Computed values

[rev-vdW-DF2//PBE0-D3(BJ)] the gas-phase reaction HI → H + I (remark: not checked against measurements): ΔrH(298 K) = 301.2 kJ/mol
[HSE06] cubic magnesium oxide (MgO) in #225, B_{Mg}–V_{Mg} pair, in its lowest form at each charge (remark: not checked against measurements): (+/0) CTL above the VBM = 0.55 eV, pressure coefficient of the energy separation from the VBM up to the (+1/0) level = -23 meV/GPa, rate of change with pressure of EC − ET for the (+1/0) level = 88 meV/GPa
[DD-PBE0 on HSE06 geometries] 4H-silicon carbide, B_{C}–B_{Si} pair, 4H polytype, charge -1, spin 1/2, on the hexagonal site of Si and the quasi-cubic site of C, about Cs symmetry, nucleus: B with 3 Si at 1.93 to 1.94 Å and 1 B at 2.05 Å, part of the defect and with the most spin: a_iso(¹¹B) = 48.8 MHz, axial part b of the boron-11 hyperfine tensor (where A∥ = a + 2b) = 24.2 MHz, ¹¹B nuclear quadrupole coupling eQV_zz/h = 2.38 MHz, atomic spin population (Voronoi partitioning) = 0.356 electrons
[rev-vdW-DF2] SiH2 adsorbed on the Ru(10-11) surface (remark: this method missed its lab check; some starts fell apart, so it may be short-lived): E_form using SiH4 gas and H2 gas as references = -2.20 eV